| Crystal | Symmetry | Case | Theory | Remark | Result |
|---|---|---|---|---|---|
| TaTi$_{8}$ | I4/mmm, tetragonal | (110)-oriented surface, 12.2 Å thick layer | PBEsol+DMFT | - | largest long-lived d-shell local moment in the paramagnetic state 0.399 μB; maximum instantaneous local moment of a d shell 1.733 μB; quasi-particle mass in units of the bare band mass 1.270 |
| Sr4Po3S | Pm-3m | - | PBEsol | - | mean atomic volume 35.9 Å3/atom |
| SSc$_{3}$Se$_{2}$ | Immm, orthorhombic | (100)-oriented surface, 3.7 Å thick layer | LDA | doubtful: it includes the strain energy of another functional's geometry | specific surface energy 1.07 J m⁻² |
| Ga$_{3}$InP$_{2}$Sb$_{2}$ | P$\bar{4}$m2, tetragonal | neutral P-on-In antisite defect, 32 atoms per supercell, pure elements as reference | HSE06 | doubtful: it includes the strain energy of another functional's geometry | E$_{f}$ 3.00 eV |
| Co$_{4}$Ge$_{6}$Mn | I$\bar{4}$2m, tetragonal | - | PBEsol+SOC | - | magnetic moment 0.41 μB/atom |
| BaMoO4 | P21/m | (100) surface, 13.8 Å film | LDA | doubtful: it includes the strain energy of another functional's geometry | specific surface energy 0.45 J m⁻² |
| NbV3N5 | Cm | - | TASK | - | calculated energy gap 0.00 eV |
| Bi$_{2}$Sb$_{2}$Sc$_{2}$Te$_{9}$ | - | two-dimensional crystal | PBEsol | - | ionization energy 5.11 eV |
| RuIrO4 | Cmmm | F substituting for O (next to 2 Ir and 1 Ru), 1 in 16 | r²SCAN | - | electronic DOS in a window of about ±0.4 eV centered on the Fermi energy 0.463 states/eV per atom |
| Cd5S3Te2 | Cm | As substituting for S (site 2 of 3), 1 in 9 | PBEsol | doubtful: the moment doesn't fit the electron count, so bands are partly filled on this k-mesh | net μ$_{spin}$ per cell 0.508 μB; largest single-site spin moment (m$_{max}$) 0.108 μB |
| Zr4N3 | I4/mmm | (100) surface, 11.4 Å film | r²SCAN | - | average nearest-neighbor distance 2.233 Å; slab thickness d between the centres of the outermost atoms 9.329 Å; shortest interatomic distance 2.179 Å |
| Na2CdGeO4 | I-4 | neutral Ge vacancy, 40-atom cell | PBEsol | - | net μ$_{spin}$ per cell 4 μB; largest single-site spin moment (m$_{max}$) 0.910 μB |